Relaxed structures from a DFT study of the reaction AsH2C(CH3)3(g) → AsHC(CH3)3* + H* (dissociative adsorption; AsHC(CH3)3 goes to the Ge atom and H to the Sn atom) at the two atoms of one dimer (bare Ge and bare Sn) on clean Ge(001)-2×1

They can include metastable forms and reference structures, such as a clean host or a free molecule. Learned potentials proposed many of the starting structures, and made any amorphous part.

A slab (Ge111H32Sn), relaxed in r2SCAN+rVV10 with the first 64 atoms held:
144
Lattice="16.001 0 0 0 16.001 0 0 0 27.5" pbc="T T F"
H 2 0.829 6
H 6 0.829 6
H 10.001 0.829 6
H 14.001 0.829 6
H 2 3.171 6
H 6 3.171 6
H 10.001 3.171 6
H 14.001 3.171 6
H 2 4.829 6
H 6 4.829 6
H 10.001 4.829 6
H 14.001 4.829 6
H 2 7.171 6
H 6 7.171 6
H 10.001 7.171 6
H 14.001 7.171 6
H 2 8.83 6
H 6 8.83 6
H 10.001 8.83 6
H 14.001 8.83 6
H 2 11.172 6
H 6 11.172 6
H 10.001 11.172 6
H 14.001 11.172 6
H 2 12.83 6
H 6 12.83 6
H 10.001 12.83 6
H 14.001 12.83 6
H 2 15.172 6
H 6 15.172 6
H 10.001 15.172 6
H 14.001 15.172 6
Ge 2 2 7
Ge 6 2 7
Ge 10.001 2 7
Ge 14.001 2 7
Ge 2 6 7
Ge 6 6 7
Ge 10.001 6 7
Ge 14.001 6 7
Ge 2 10.001 7
Ge 6 10.001 7
Ge 10.001 10.001 7
Ge 14.001 10.001 7
Ge 2 14.001 7
Ge 6 14.001 7
Ge 10.001 14.001 7
Ge 14.001 14.001 7
Ge 0 2 8.414
Ge 4 2 8.414
Ge 8.001 2 8.414
Ge 12.001 2 8.414
Ge 0 6 8.414
Ge 4 6 8.414
Ge 8.001 6 8.414
Ge 12.001 6 8.414
Ge 0 10.001 8.414
Ge 4 10.001 8.414
Ge 8.001 10.001 8.414
Ge 12.001 10.001 8.414
Ge 0 14.001 8.414
Ge 4 14.001 8.414
Ge 8.001 14.001 8.414
Ge 12.001 14.001 8.414
Ge 4.067 0 9.823
Ge 7.99 0 9.824
Ge 12.07 0 9.822
Ge 15.992 0 9.823
Ge 4.011 3.998 9.822
Ge 7.941 4.001 9.827
Ge 12.009 4.001 9.829
Ge 15.938 3.998 9.819
Ge 4.062 8 9.821
Ge 7.987 8.001 9.824
Ge 12.064 8 9.825
Ge 15.984 8.001 9.827
Ge 4.011 12.002 9.822
Ge 7.941 12 9.827
Ge 12.009 11.999 9.829
Ge 15.938 12.003 9.819
Ge 2.036 0.001 11.143
Ge 10.039 0 11.14
Ge 1.966 3.999 11.142
Ge 2.031 8.001 11.142
Ge 10.03 8 11.144
Ge 1.966 12.002 11.142
Ge 9.966 4.012 11.162
Ge 9.967 11.987 11.163
Ge 6.033 0 11.329
Ge 14.037 0 11.327
Ge 5.967 3.996 11.322
Ge 13.974 3.996 11.321
Ge 6.028 8.001 11.324
Ge 14.028 8 11.335
Ge 5.967 12.006 11.322
Ge 13.974 12.006 11.321
Ge 2.001 2 12.534
Ge 10.004 1.997 12.538
Ge 2 6 12.529
Ge 2.001 10.001 12.532
Ge 2.002 14.002 12.531
Ge 10.004 14.002 12.536
Ge 10.004 6.021 12.555
Ge 10.005 9.977 12.558
Ge 6.001 1.999 12.788
Ge 14.005 1.998 12.787
Ge 5.992 5.995 12.776
Ge 14.004 5.987 12.783
Ge 5.992 10.007 12.775
Ge 14.005 10.014 12.782
Ge 6.001 14.002 12.79
Ge 14.004 14.003 12.788
Ge 11.925 1.847 14.133
Ge 3.916 1.871 14.128
Ge 0.088 2.128 14.128
Ge 8.086 2.125 14.129
Ge 0.087 5.866 14.124
Ge 8.066 5.874 14.123
Ge 3.913 6.131 14.12
Ge 11.933 6.084 14.132
Ge 3.914 9.874 14.123
Ge 11.935 9.921 14.134
Ge 0.087 10.132 14.124
Ge 8.064 10.129 14.124
Ge 0.089 13.87 14.126
Ge 8.088 13.877 14.128
Ge 3.914 14.132 14.127
Ge 11.923 14.158 14.132
Ge 8.988 0.001 14.926
Ge 3.016 4.001 14.91
Ge 11.013 3.966 14.886
Ge 0.987 7.999 14.903
Ge 3.015 12.002 14.914
Ge 11.013 12.039 14.886
Ge 0.989 15.999 14.913
Ge 8.882 8.002 14.971
Ge 3.38 0.001 15.741
Ge 0.627 3.999 15.741
Ge 8.629 4 15.729
Ge 3.377 8.001 15.735
Ge 0.624 12 15.74
Ge 8.63 12.002 15.731
Ge 11.383 0.002 15.756
Sn 11.425 8.002 15.999

A slab (AsC4Ge111H43Sn), relaxed in r2SCAN+rVV10 with the first 64 atoms held:
160
Lattice="16.001 0 0 0 16.001 0 0 0 27.5" pbc="T T F"
H 2 0.829 6
H 6 0.829 6
H 10.001 0.829 6
H 14.001 0.829 6
H 2 3.171 6
H 6 3.171 6
H 10.001 3.171 6
H 14.001 3.171 6
H 2 4.829 6
H 6 4.829 6
H 10.001 4.829 6
H 14.001 4.829 6
H 2 7.171 6
H 6 7.171 6
H 10.001 7.171 6
H 14.001 7.171 6
H 2 8.83 6
H 6 8.83 6
H 10.001 8.83 6
H 14.001 8.83 6
H 2 11.172 6
H 6 11.172 6
H 10.001 11.172 6
H 14.001 11.172 6
H 2 12.83 6
H 6 12.83 6
H 10.001 12.83 6
H 14.001 12.83 6
H 2 15.172 6
H 6 15.172 6
H 10.001 15.172 6
H 14.001 15.172 6
Ge 2 2 7
Ge 6 2 7
Ge 10.001 2 7
Ge 14.001 2 7
Ge 2 6 7
Ge 6 6 7
Ge 10.001 6 7
Ge 14.001 6 7
Ge 2 10.001 7
Ge 6 10.001 7
Ge 10.001 10.001 7
Ge 14.001 10.001 7
Ge 2 14.001 7
Ge 6 14.001 7
Ge 10.001 14.001 7
Ge 14.001 14.001 7
Ge 0 2 8.414
Ge 4 2 8.414
Ge 8.001 2 8.414
Ge 12.001 2 8.414
Ge 0 6 8.414
Ge 4 6 8.414
Ge 8.001 6 8.414
Ge 12.001 6 8.414
Ge 0 10.001 8.414
Ge 4 10.001 8.414
Ge 8.001 10.001 8.414
Ge 12.001 10.001 8.414
Ge 0 14.001 8.414
Ge 4 14.001 8.414
Ge 8.001 14.001 8.414
Ge 12.001 14.001 8.414
Ge 4.066 -0.001 9.823
Ge 7.991 0 9.823
Ge 12.068 -0.001 9.82
Ge 15.99 0 9.823
Ge 4.013 3.999 9.823
Ge 7.947 4.002 9.83
Ge 12.009 3.998 9.824
Ge 15.937 4 9.823
Ge 4.062 8 9.823
Ge 7.987 8 9.823
Ge 12.055 7.999 9.824
Ge 15.979 8.001 9.827
Ge 4.014 12.002 9.822
Ge 7.948 12 9.828
Ge 12.013 12.004 9.821
Ge 15.937 12.003 9.821
Ge 2.036 0.001 11.143
Ge 1.968 4.002 11.144
Ge 2.028 8.001 11.141
Ge 10.026 7.996 11.147
Ge 1.967 12.001 11.141
Ge 10.038 15.999 11.139
Ge 9.977 4.015 11.164
Ge 9.981 11.989 11.157
Ge 6.033 -0.001 11.328
Ge 14.035 -0.001 11.326
Ge 5.97 4 11.325
Ge 13.967 3.998 11.323
Ge 6.027 7.999 11.327
Ge 14.019 8.001 11.332
Ge 5.971 12.002 11.323
Ge 13.968 12.005 11.322
Ge 2 2.002 12.533
Ge 10.009 1.994 12.53
Ge 1.99 6.004 12.535
Ge 1.99 10.001 12.53
Ge 9.995 9.988 12.535
Ge 1.998 14.001 12.532
Ge 10.003 14.002 12.532
Ge 9.979 6.013 12.552
Ge 6 2 12.786
Ge 13.999 1.996 12.785
Ge 5.996 5.995 12.789
Ge 13.975 5.992 12.785
Ge 6 10.004 12.78
Ge 13.975 10.012 12.783
Ge 6.001 14 12.788
Ge 13.994 14.003 12.79
Ge 11.922 1.839 14.132
Ge 3.915 1.879 14.127
Ge 0.084 2.125 14.124
Ge 8.09 2.109 14.116
Ge 0.065 5.859 14.117
Ge 8.087 5.874 14.106
Ge 3.908 6.135 14.125
Ge 11.9 6.104 14.138
Ge 3.91 9.887 14.115
Ge 11.899 9.903 14.137
Ge 0.066 10.142 14.112
Ge 8.104 10.11 14.077
Ge 0.083 13.872 14.125
Ge 8.086 13.868 14.126
Ge 3.915 14.138 14.126
Ge 11.912 14.154 14.137
Ge 3.011 4.006 14.918
Ge 11.015 3.965 14.86
Ge 0.933 8.002 14.895
Ge 3.009 12.012 14.911
Ge 10.995 12.032 14.876
Ge 0.986 15.999 14.913
Ge 8.989 15.991 14.927
Ge 8.734 7.993 15.191
Ge 3.376 0.007 15.737
Ge 0.616 3.998 15.736
Ge 8.648 3.986 15.686
Ge 3.319 8.017 15.703
Ge 0.617 12 15.736
Ge 8.617 11.979 15.701
Ge 11.382 -0.001 15.758
Sn 11.389 8.003 16.035
H 5.821 8.696 16.7
H 6.526 5.332 17.093
As 7.209 8.281 17.139
H 5.032 6.208 17.502
C 5.978 5.827 17.898
H 7.596 9.497 17.938
H 8.703 5.913 18.296
C 6.8 6.935 18.549
H 5.748 5.07 18.654
C 8.128 6.412 19.079
H 5.064 8.056 19.238
H 8.739 7.208 19.51
C 5.996 7.645 19.631
H 7.933 5.677 19.866
H 6.564 8.449 20.102
H 5.737 6.919 20.409

A slab (AsC4Ge111H43Sn), relaxed in r2SCAN+rVV10 with the first 64 atoms held:
160
Lattice="16.001 0 0 0 16.001 0 0 0 27.5" pbc="T T F"
H 2 0.829 6
H 6 0.829 6
H 10.001 0.829 6
H 14.001 0.829 6
H 2 3.171 6
H 6 3.171 6
H 10.001 3.171 6
H 14.001 3.171 6
H 2 4.829 6
H 6 4.829 6
H 10.001 4.829 6
H 14.001 4.829 6
H 2 7.171 6
H 6 7.171 6
H 10.001 7.171 6
H 14.001 7.171 6
H 2 8.83 6
H 6 8.83 6
H 10.001 8.83 6
H 14.001 8.83 6
H 2 11.172 6
H 6 11.172 6
H 10.001 11.172 6
H 14.001 11.172 6
H 2 12.83 6
H 6 12.83 6
H 10.001 12.83 6
H 14.001 12.83 6
H 2 15.172 6
H 6 15.172 6
H 10.001 15.172 6
H 14.001 15.172 6
Ge 2 2 7
Ge 6 2 7
Ge 10.001 2 7
Ge 14.001 2 7
Ge 2 6 7
Ge 6 6 7
Ge 10.001 6 7
Ge 14.001 6 7
Ge 2 10.001 7
Ge 6 10.001 7
Ge 10.001 10.001 7
Ge 14.001 10.001 7
Ge 2 14.001 7
Ge 6 14.001 7
Ge 10.001 14.001 7
Ge 14.001 14.001 7
Ge 0 2 8.414
Ge 4 2 8.414
Ge 8.001 2 8.414
Ge 12.001 2 8.414
Ge 0 6 8.414
Ge 4 6 8.414
Ge 8.001 6 8.414
Ge 12.001 6 8.414
Ge 0 10.001 8.414
Ge 4 10.001 8.414
Ge 8.001 10.001 8.414
Ge 12.001 10.001 8.414
Ge 0 14.001 8.414
Ge 4 14.001 8.414
Ge 8.001 14.001 8.414
Ge 12.001 14.001 8.414
Ge 4.066 0 9.823
Ge 7.99 0 9.825
Ge 12.064 0 9.823
Ge 15.987 0 9.825
Ge 4.014 3.999 9.824
Ge 7.947 4.001 9.829
Ge 12.012 3.997 9.822
Ge 15.938 3.999 9.822
Ge 4.062 8 9.822
Ge 7.986 8.001 9.822
Ge 12.057 8 9.823
Ge 15.979 8.001 9.827
Ge 4.014 12.002 9.822
Ge 7.946 12.001 9.828
Ge 12.014 12.004 9.821
Ge 15.938 12.003 9.821
Ge 2.034 0.001 11.143
Ge 10.035 0.002 11.148
Ge 1.967 4.001 11.143
Ge 2.029 8.002 11.14
Ge 10.027 8 11.144
Ge 1.968 12 11.143
Ge 9.98 4.012 11.157
Ge 9.981 11.991 11.153
Ge 6.033 0 11.33
Ge 14.031 0 11.33
Ge 5.971 4 11.326
Ge 13.969 3.997 11.322
Ge 6.027 8 11.326
Ge 14.02 8 11.333
Ge 5.97 12.002 11.325
Ge 13.97 12.006 11.321
Ge 1.997 2.001 12.534
Ge 10.001 2.002 12.54
Ge 1.991 6.003 12.531
Ge 9.989 6.01 12.536
Ge 1.994 9.999 12.534
Ge 9.991 9.993 12.53
Ge 1.998 14.001 12.531
Ge 9.999 14.001 12.536
Ge 5.999 2.001 12.788
Ge 13.993 2 12.789
Ge 6.001 5.997 12.787
Ge 13.98 5.989 12.785
Ge 5.998 10.004 12.781
Ge 13.982 10.012 12.781
Ge 5.999 14 12.79
Ge 13.993 14.002 12.791
Ge 3.913 1.871 14.127
Ge 11.913 1.852 14.143
Ge 0.081 2.126 14.125
Ge 8.082 2.125 14.132
Ge 0.071 5.862 14.118
Ge 8.103 5.884 14.089
Ge 3.909 6.127 14.119
Ge 11.9 6.093 14.129
Ge 3.912 9.872 14.123
Ge 11.902 9.913 14.124
Ge 0.071 10.135 14.118
Ge 8.102 10.121 14.075
Ge 0.082 13.87 14.124
Ge 8.083 13.87 14.132
Ge 3.911 14.13 14.125
Ge 11.911 14.153 14.138
Ge 3.01 3.998 14.911
Ge 10.994 3.971 14.889
Ge 0.954 7.998 14.903
Ge 3.01 12 14.912
Ge 10.993 12.033 14.882
Ge 0.982 15.999 14.912
Ge 8.984 15.998 14.927
Ge 8.748 8.007 15.171
Ge 3.372 -0.001 15.738
Ge 0.62 3.998 15.735
Ge 8.613 4.016 15.712
Ge 3.342 7.998 15.722
Ge 0.618 11.998 15.735
Ge 8.613 11.978 15.71
Ge 11.375 0 15.755
Sn 11.406 8.007 16.007
H 6.1 7.058 17.039
As 7.229 8.05 17.146
H 6.425 9.321 17.23
H 9.458 6.463 18.395
H 9.661 8.993 18.639
H 7.95 5.643 18.822
C 7.866 7.816 19.014
C 8.601 6.482 19.073
H 8.293 9.944 19.244
C 8.803 8.981 19.314
H 5.96 7.013 19.703
C 6.65 7.827 19.932
H 6.106 8.771 19.874
H 8.976 6.327 20.088
H 9.184 8.875 20.334
H 6.986 7.699 20.966

A slab (AsC4Ge111H43Sn), relaxed in r2SCAN+rVV10 with the first 64 atoms held:
160
Lattice="16.001 0 0 0 16.001 0 0 0 27.5" pbc="T T F"
H 2 0.829 6
H 6 0.829 6
H 10.001 0.829 6
H 14.001 0.829 6
H 2 3.171 6
H 6 3.171 6
H 10.001 3.171 6
H 14.001 3.171 6
H 2 4.829 6
H 6 4.829 6
H 10.001 4.829 6
H 14.001 4.829 6
H 2 7.171 6
H 6 7.171 6
H 10.001 7.171 6
H 14.001 7.171 6
H 2 8.83 6
H 6 8.83 6
H 10.001 8.83 6
H 14.001 8.83 6
H 2 11.172 6
H 6 11.172 6
H 10.001 11.172 6
H 14.001 11.172 6
H 2 12.83 6
H 6 12.83 6
H 10.001 12.83 6
H 14.001 12.83 6
H 2 15.172 6
H 6 15.172 6
H 10.001 15.172 6
H 14.001 15.172 6
Ge 2 2 7
Ge 6 2 7
Ge 10.001 2 7
Ge 14.001 2 7
Ge 2 6 7
Ge 6 6 7
Ge 10.001 6 7
Ge 14.001 6 7
Ge 2 10.001 7
Ge 6 10.001 7
Ge 10.001 10.001 7
Ge 14.001 10.001 7
Ge 2 14.001 7
Ge 6 14.001 7
Ge 10.001 14.001 7
Ge 14.001 14.001 7
Ge 0 2 8.414
Ge 4 2 8.414
Ge 8.001 2 8.414
Ge 12.001 2 8.414
Ge 0 6 8.414
Ge 4 6 8.414
Ge 8.001 6 8.414
Ge 12.001 6 8.414
Ge 0 10.001 8.414
Ge 4 10.001 8.414
Ge 8.001 10.001 8.414
Ge 12.001 10.001 8.414
Ge 0 14.001 8.414
Ge 4 14.001 8.414
Ge 8.001 14.001 8.414
Ge 12.001 14.001 8.414
Ge 4.066 0 9.823
Ge 7.991 0.001 9.823
Ge 12.068 0 9.82
Ge 15.99 0 9.823
Ge 4.015 3.999 9.823
Ge 7.948 4.001 9.828
Ge 12.012 3.996 9.821
Ge 15.936 3.998 9.821
Ge 4.063 8.001 9.823
Ge 7.987 8.001 9.823
Ge 12.055 8.001 9.824
Ge 15.978 8.001 9.827
Ge 4.014 12.001 9.823
Ge 7.948 12 9.83
Ge 12.01 12.002 9.824
Ge 15.937 12.002 9.823
Ge 10.037 0.003 11.14
Ge 1.966 3.996 11.14
Ge 2.028 8.002 11.139
Ge 10.026 8.005 11.148
Ge 1.968 11.999 11.144
Ge 2.036 15.999 11.143
Ge 9.98 4.012 11.157
Ge 9.979 11.984 11.164
Ge 6.033 0.001 11.328
Ge 14.035 0 11.326
Ge 5.972 4 11.324
Ge 13.968 3.996 11.321
Ge 6.028 8.002 11.327
Ge 14.019 8 11.332
Ge 5.971 12.002 11.325
Ge 13.968 12.003 11.323
Ge 1.998 1.998 12.534
Ge 10.004 1.999 12.536
Ge 1.988 6 12.524
Ge 9.994 6.013 12.534
Ge 1.993 9.997 12.536
Ge 2.001 13.999 12.533
Ge 10.008 14.005 12.527
Ge 9.981 9.988 12.554
Ge 6 2.002 12.787
Ge 13.995 1.998 12.787
Ge 6.002 5.998 12.784
Ge 13.974 5.989 12.783
Ge 5.997 10.006 12.786
Ge 13.977 10.009 12.784
Ge 6.001 14.002 12.788
Ge 13.999 14.004 12.786
Ge 11.917 1.848 14.139
Ge 3.915 1.867 14.127
Ge 0.081 2.124 14.125
Ge 8.084 2.133 14.128
Ge 0.066 5.857 14.111
Ge 8.106 5.891 14.08
Ge 3.907 6.119 14.109
Ge 11.898 6.099 14.135
Ge 3.911 9.871 14.126
Ge 11.903 9.9 14.14
Ge 0.066 10.137 14.117
Ge 8.087 10.125 14.105
Ge 0.085 13.87 14.125
Ge 8.092 13.89 14.117
Ge 3.915 14.127 14.128
Ge 11.919 14.162 14.13
Ge 8.989 0.011 14.926
Ge 3.008 3.994 14.909
Ge 10.997 3.969 14.876
Ge 0.938 7.996 14.896
Ge 3.012 11.999 14.918
Ge 11.015 12.037 14.865
Ge 0.984 15.998 14.915
Ge 8.739 8.009 15.192
Ge 0.617 3.998 15.733
Ge 8.621 4.02 15.704
Ge 3.325 7.986 15.704
Ge 0.619 11.998 15.737
Ge 8.645 12.011 15.69
Ge 3.376 15.999 15.74
Ge 11.382 0.001 15.756
Sn 11.394 7.998 16.034
H 5.833 7.33 16.716
As 7.228 7.725 17.149
H 6.51 10.659 17.15
H 5.037 9.764 17.59
H 7.613 6.492 17.924
C 5.988 10.152 17.964
H 8.718 10.108 18.307
C 6.838 9.049 18.585
H 5.77 10.901 18.731
C 8.171 9.583 19.093
H 5.135 7.891 19.298
H 8.805 8.787 19.49
C 6.067 8.316 19.677
H 7.984 10.297 19.9
H 6.659 7.518 20.129
H 5.81 9.03 20.465
